Task: estimate the r²SCAN+rVV10 result for Ni$_{3}$S$_{2}$(01$\bar{1}$2) deposited on AlGa$_{3}$N$_{4}$(010) [wurtzite (11-20)] (remark: this method failed a lab check: work of separation).
Answer: work of separation 1.87 J/m^2

Task: estimate the r²SCAN+rVV10 result for Ta$_{3}$B$_{2}$(100) deposited on TiPtGe(110) (remark: this method failed a lab check: work of separation).
Answer: work of separation 4.11 J/m^2

Task: estimate the r²SCAN+rVV10 result for CuZn(110) on top of SiC(10$\bar{1}$0) (4H type) (remark: this method failed its lab check).
Answer: work of separation 2.60 J/m^2, adhesion energy W$_{ad}$ (capped at twice the metal's surface energy) 2.60 J/m^2 and contact angle (CA) 52 °

Q: What does r²SCAN+rVV10 give for CuAu(101) on top of TaN-ended ε-Fe2N-type Ta$_{2}$N(10$\bar{1}$1)?
A: The work of separation is 2.46 J/m^2, the adhesion energy W$_{ad}$ (capped at twice the metal's surface energy) is 2.46 J/m^2, the contact angle (CA) is 42 ° and the equilibrium interfacial distance d$_{0}$ is 1.97 Å.